Computed values

| compound | case | theory | remark | result |
|---|---|---|---|---|
| amorphous Ga-Zn-O with Ga:Zn = 1:5 | O atom (neighbours Ga at 1.84 Å (which has 4 O), Zn at 1.93 Å (4 O), Zn at 1.96 Å (4 O); 3.05 Å from the defect) at an O vacancy holding one H (charge +1; as H on metal; the missing O was bonded to 4 Zn; nearest metals Zn at 1.9 Å, Zn at 2.0 Å, Zn at 2.0 Å, Zn at 2.4 Å and Zn at 3.1 Å) | DFT-r2SCAN | such values missed their lab check; a learned potential made the glass | C_Q (e²qQ/h) of ¹⁷O 5.16 MHz; quadrupole asymmetry parameter η 0.11 |
| InGaZnO4 (amorphous, quench rate = 3 K/ps) | O atom (bonded to 2 In and 2 Zn; 3.55 Å from the defect) at an O vacancy holding two H (charge 0; as two H on metals; the missing O was bonded to 2 In and 2 Zn; nearest metals In at 2.0 Å, Zn at 2.0 Å, Zn at 2.2 Å, In at 2.7 Å and Ga at 3.3 Å) | DFT-r2SCAN | such values missed their lab check; a learned potential made the glass; the sign means little, as η is near 1 | C_Q (e²qQ/h) of ¹⁷O 3.34 MHz; quadrupole asymmetry parameter η 0.90 |
| amorphous In-Ga-Zn oxide (In:Ga:Zn = 10:1:1) | O atom (bonded to 3 In and 1 Zn; 2.81 Å from the defect) at an O vacancy holding two H (charge +2; as one H on metal and a hydroxyl; the missing O was bonded to 3 In and 1 Ga; nearest metals Ga at 1.8 Å, In at 2.2 Å, In at 2.5 Å, In at 2.8 Å and In at 3.6 Å) | HSE06 on r2SCAN geometries | such values missed their lab check; a learned potential made the glass; includes a lasting rearrangement of the glass; the sign means little, as η is near 1 | C_Q (e²qQ/h) of ¹⁷O -1.25 MHz |
| amorphous In-Ga-O with In:Ga = 1:2 | O atom (bonded to 1 In and 2 Ga; 3.62 Å from the defect) at an O vacancy (charge 0; the missing O was bonded to 3 Ga; nearest metals Ga at 1.5 Å, Ga at 1.6 Å, Ga at 2.6 Å, In at 3.1 Å and Ga at 3.4 Å) | DFT-r2SCAN | such values missed their lab check; a learned potential made the glass | C_Q (e²qQ/h) of ¹⁷O 6.47 MHz; quadrupole asymmetry parameter η 0.54 |